Calculated properties

Ru$_{3}$Rh gate electrode on a-ZrO$_{2}$ by r²SCAN (remark: a learned potential made the glass; this method failed a lab check: effective work function on HfO₂) -> effective work function 4.48 eV
Hg$_{0.25}$Mg$_{0.75}$S$_{0.875}$Te$_{0.125}$/GaAs$_{0.25}$P$_{0.375}$Sb$_{0.375}$, (110) orientation, at the in-plane lattice constant of InP by HSE06 with spin–orbit coupling (remark: this method failed a lab check: barrier for electrons) -> electron barrier from Hg$_{0.25}$Mg$_{0.75}$S$_{0.875}$Te$_{0.125}$ into GaAs$_{0.25}$P$_{0.375}$Sb$_{0.375}$ -0.0332 eV
CuHg$_{2}$Te$_{3}$ (Imm2, orthorhombic) by r²SCAN+rVV10 -> mean atomic volume 30.7 Å³/atom
tetragonal CdZnTe$_{2}$(100) [zincblende (110)] covered by hexagonal Ti(0001) by r²SCAN+rVV10 -> d$_{min}$ (film–substrate) 2.61 angstrom, interface dipole Δ -0.0725 eV